Simulation summary

Compound & Space group & lab value & Theory & T$_{c}$ (anisotropic Eliashberg, r2SCAN) [K] \\
\hline
PdNa$_{2}$H$_{5}$ & P4/mmm, #123 & - & anisotropic Eliashberg theory in r2SCAN & 0.6 \\
Al$_{2}$LaGe$_{2}$ & P-3m1, #164 & - & anisotropic Eliashberg theory in r2SCAN & 0.2 \\
Ca$_{2}$LiSi$_{2}$ & P4/mbm, #127 & - & anisotropic Eliashberg theory in r2SCAN & 0.0 \\
AlB2-type NbB2 & P6/mmm & superconducting temperature = 5.2 K (conflicting reports) & anisotropic Eliashberg theory in r2SCAN & 13.1 \\